Calculated properties

With r²SCAN+D3(BJ), we obtain for a 2D slab of AsSb2Se2 in C2/m (2 layers) an ionization potential (IP) of 4.48 eV.

Calculations on the (1 1 0) surface of chalcopyrite BeGeN2 (4.4 Å film) with PBEsol yield an ionization potential (IP) of 5.68 eV.

With HSE06@PBE, we obtain for the (1 1 0) surface of pyrite-type RuS2 (7.9 Å film) an ionization potential (IP) of 5.26 eV.

With r2SCAN, we obtain for the (010) surface of Hf2Ni2GaBi in I-42d (8.5 Å film) an ionization potential (IP) of 4.03 eV.

Calculations on the (0 1 0) surface of BiS6Sc3 in P2_1/m (5.6 Å film) with r2SCAN yield an ionization potential (IP) of 6.46 eV.

Calculations on a 2D slab of SbScSe3 with HSE06 yield an ionization potential (IP) of 5.71 eV.

With LDA, we obtain for the (11-20) surface of MgBiO3 in R-3 (5.6 Å film) an ionization potential (IP) of 6.79 eV.

Calculations on the (1 0 0) surface of Cl3HgTl in Pnma (9.1 Å film) with LDA yield an ionization potential (IP) of 6.93 eV.